Calculated properties

formula, symmetry, case, theory, remark, result
TaIr, Pmma, "neutral Ta vacancy, site 2e at 0.25 0 0.05, Ta-rich", r²SCAN, -, unrelaxed defect formation energy 3.46 eV; change in net magnetisation 0.0 μ_B
orthorhombic HoWB₄, Pbam, "neutral Ho-site vacancy, Ho-rich", r²SCAN, -, unrelaxed defect formation energy 6.07 eV
inverse Heusler Fe₂CoGe, -, "neutral Co-site vacancy, Co-rich", r²SCAN, -, unrelaxed defect formation energy 1.12 eV; change in net magnetisation -1.1 μ_B
triclinic barium zinc diphosphate, P1̄, "neutral Zn-site vacancy, Zn-rich", r²SCAN, -, unrelaxed defect formation energy 7.78 eV; change in net magnetisation 2 μ_B
tetragonal MoFe₄Al₃, P4/mmm, "neutral Al-site vacancy, site 1d at 0.5 0.5 0.5, Al-rich", r²SCAN, ends as Fe on Al's site beside a vacancy of Fe, unrelaxed defect formation energy 2.37 eV; change in net magnetisation 0.2 μ_B
monoclinic Fe₈Al₂Si, C2/m, "neutral Si-site vacancy, Si-rich", r²SCAN, ends as Fe on Si's site beside a vacancy of Fe, unrelaxed defect formation energy 2.97 eV; change in net magnetisation 0.6 μ_B
cubic perovskite BaNbO₃, Pm3̄m, "neutral Ba-site vacancy, Ba-rich", r²SCAN, -, unrelaxed defect formation energy 3.43 eV; change in net magnetisation 0.0 μ_B
hexagonal LaAuIn, P6̄2m, "neutral Au-site vacancy, site 2d at 1/3 2/3 0.5, Au-rich", r²SCAN, -, unrelaxed defect formation energy 2.04 eV